Cu2PtCa (space group #160) was studied in DFT (LDA), where its density of states N(E) averaged over approximately E_F ± 0.2 eV equals 0.363 states/eV per atom and its average v_F equals 6.433 10⁵ m/s.
Within MS2, NbVMn2 (space group Cmmm) is found to have a density of states N(E) averaged over approximately E_F ± 0.4 eV of 0.387 states/eV per atom.
Within DFT-r2SCAN, CdZnMg2S4 (space group #82) is found to have an ε_s of 7.5.
MoZnS4 (space group #13) was studied in DFT-r2SCAN, where its atomic volume equals 21.3 Å^3/atom.
Within DFT-r2SCAN, Sn6Cu3Ni2Co (space group #148) is found to have an atomic volume of 17.7 Å^3/atom.
Within PET-OMat-S (machine-learned potential), AlGaIn3N5 (space group #160) (+3% biaxial strain parallel to (10-10), zero out-of-plane strain) (remark: without LO-TO splitting) is found to have a highest optical phonon frequency at Γ of 678 cm^-1.
molybdenum mononitride (space group #160) (keeping the TiN lattice) was studied in optB88-vdW, where its density of states N(E) averaged over approximately E_F ± 0.2 eV equals 0.425 states/eV per atom and its average v_F equals 5.568 10⁵ m/s.
Pt2MnTi (space group #139) was studied in HSE12s (remark: without LO-TO splitting), where its highest optical phonon frequency at Γ equals 279 cm^-1.
PdTi8 (space group #139) was studied in DFT-PBEsol, where its frequency of the lowest Γ-point optical mode (negative values denote imaginary frequencies) equals -90.59 cm^-1.
alpha-tin monosulfide (space group #62) (uniaxially strained by -2.25% along [010]) was studied in DFT (LDA) (remark: doubtful: it relaxed to a cell whose proportions differ from the given one's by over 8%), where its strain energy per atom equals 2.578 meV per atom and its σ_uniaxial (tensile > 0) equals -1.552 GPa.
Nb7Ta (space group #123) was studied in GFN1-xTB (tight binding), where its frequency of the lowest Γ-point optical mode (negative values denote imaginary frequencies) equals 84.77 cm^-1.
Within DFT-r2SCAN, NaMg4As3 (space group R-3m) is found to have an atomic volume of 23.1 Å^3/atom.
LaZn2Ge2 (space group P-3m1) was studied in MACE-MPA-0 (machine-learned potential), where its ΔE_f equals -0.42 eV per atom.
Within DFT-r2SCAN, MnBaKCsBr6 (space group #156) is found to have a net magnetization of 0.50 μB per atom.
Within HISS, ReWS3Te (space group #156) (strained +3.38% in shear between [0001] and [1-100]) is found to have a computed E_gap of 0.00 eV.
Within DFT-r2SCAN, ReRh2 (space group Cmcm) (+2% biaxial strain in the (010) plane) is found to have an atomic volume of 14.2 Å^3/atom.
YLuO3 (space group #10) was studied in DFT-PBEsol, where its compression modulus equals 157 GPa.
Within DFT-HSE06, Ca2SrBaSb2O (space group #107) (biaxially strained by -1.2% in the (001) plane) is found to have a computed minimum vertical band gap of 1.190 eV, a strain energy per atom of 2.809 meV per atom and an average in-plane stress (σ_xx + σ_yy)/2 (tensile > 0) of -1.307 GPa.
Na2AcBiSe4 (space group P2/m) was studied in DFT-r2SCAN (remark: doubtful), where its electron effective mass equals 0.29 m0.
MgScZnNi (space group F-43m) was studied in DFT-HSE06, where its elastic tensor component C44 equals 55.76 GPa, its Voigt-Reuss-Hill Poisson ratio ν_VRH equals 0.291, its longitudinal wave speed c_L in a polycrystal equals 5.309 km/s, its isotropic aggregate V_S equals 2.881 km/s and its Debye temperature Θ_D from the average sound velocity equals 377.5 K.
Within DFT-HSE06, NiTa (space group #123) (keeping the TaPd lattice) is found to have a density of states N(E) averaged over approximately E_F ± 0.2 eV of 0.708 states/eV per atom, a spin polarization near E_F of -1.38 % and a largest local spin magnetic moment μ_spin of 0.678 μB.
In2Ga2AlAs5 (space group I-4m2) was studied in DFT-PBEsol (remark: doubtful: the gap is so narrow that the bands may be inverted), where its electron effective mass equals 0.02 m0.
AlPtSi (space group #129) (keeping the PtGaSi lattice) was studied in DFT-r2SCAN, where its average nearest-neighbor distance equals 2.511 Å and its ⟨d⟩ from the Al site to its 10 NNs equals 2.791 Å.
Within DFT-r2SCAN, Ca3GeF2 (space group Cmcm) (on the lattice of Ca3SnF2) (remark: doubtful) is found to have an ε_s of 31.1.